Formula & Space group & Functional & Result \\
\hline
BaPbSe$_2$ & R$\bar{3}$m & r2SCANh & volume 33.0 Å³ per atom \\
Tl2PdBr6 & Fm-3m & HISS & computed band gap by HISS 1.54 eV; computed excess of the least direct gap over the band gap by HISS 0.00 eV \\